HgGeSe (P3m1) / r²SCAN+rVV10 / electron effective mass: 0.23 m_0
Rb3CaPb2F9 (P-3m1) / r2SCAN meta-GGA / electron effective mass: 1.40 m_0
CaB2S4 (Cc, monoclinic) / r2SCAN meta-GGA / electron effective mass: 1.20 m_0
ZnSrAsF (P4/nmm, tetragonal) / r2SCAN meta-GGA / electron effective mass: 0.25 m_0
Mn2PbRbCl8 (P-3, trigonal) / r²SCAN+U+rVV10 / electron effective mass: 0.82 m_0
C4H6N8O4 (Fdd2, orthorhombic) / r²SCAN+rVV10 / electron effective mass: 9.40 m_0
FrAgH2 (Fd-3m) / r2SCAN meta-GGA / electron effective mass: 0.25 m_0
NiRbCsH6 (P3m1, trigonal) / r²SCAN+rVV10 / electron effective mass: 0.83 m_0